Computed values

[r2SCAN] Zr at the Rh(111)/β-Si3N4(0001) coincidence interface, substituting for Rh 0.8 Å from the interface plane, one solute atom per 1.56 nm², matched at 25:3 surface cells, rotated by 30°, Si3N4 strained by 2% and 2% (remark: not checked against measurements; an idealized interface, with no sites tried inside the Si3N4): solute binding energy relative to a substitutional site in bulk Rh, negative if bound = -0.77 eV
[r2SCAN] Ru at the Σ7 (321)[-111] symmetric tilt grain boundary in fcc Rh, substituting on the most compressed Rh site, one solute atom per 0.81 nm² (remark: this method missed its lab check): solute binding energy relative to a substitutional site in bulk Rh, negative if bound = -0.05 eV
[r2SCAN] Cr at the Rh(111)/α-quartz SiO2(0001) coincidence interface with O-terminated SiO2, substituting on the most compressed Rh site, one solute atom per 0.81 nm², matched at 13:4 surface cells, rotated by 13.9°, SiO2 strained by -1.5% and -1.5% (remark: not checked against measurements; an idealized interface, with no sites tried inside the SiO2): solute binding energy relative to a substitutional site in bulk Rh, negative if bound = -1.30 eV
[r²SCAN+rVV10] Rh(111)/double-layer graphene coincidence interface containing Co, substituting on the most compressed Rh site, one solute atom per 0.81 nm², matched at 13:16 surface cells, rotated by 13.9°, graphene strained by -1.6% and -1.6% (remark: not checked against measurements; an idealized interface, with no sites tried inside the graphene): solute binding energy relative to a substitutional site in bulk Rh, negative if bound = -0.28 eV
[PBEsol] tantalum at the coherent interface between Rh(111) and Ru(0001), one solute atom per 0.75 nm², matched at 1:1 surface cells, rotated by 0°, Ru strained by -0.6% and -0.6% (remark: not checked against measurements; an idealized interface, with no sites tried inside the Ru): solute binding energy at the most stable site relative to a substitutional site in bulk Rh, negative if bound = 0.15 eV
[r2SCAN] In at the coincidence interface of Rh(111) with Al-terminated α-Al2O3(0001), one solute atom per 0.75 nm², matched at 3:1 surface cells, rotated by 30°, Al2O3 strained by -2.2% and -2.2% (remark: not checked against measurements; an idealized interface, with no sites tried inside the Al2O3; the cell's two interfaces act on each other across the thin layer; a lower structure may exist; a lower, rearranged form isn't counted; the host has moments that may be an artifact): solute binding energy at the most stable site relative to a substitutional site in bulk Rh, negative if bound = -0.28 eV